crystal, system, method, Bader charge of the reacting Hf atom at the transition state [e], Bader charge of the reacting F atom at the transition state [e], Bader charge of the reacting H atom at the transition state [e]
HfF4(100), "ligand transfer F* + HCOOH → HCOO* + HF, which hands HCOO to a top Hf atom (originally bonded to 6 F), 1.52 nm² cell", r2SCAN+rVV10, 2.92, -0.74, 0.74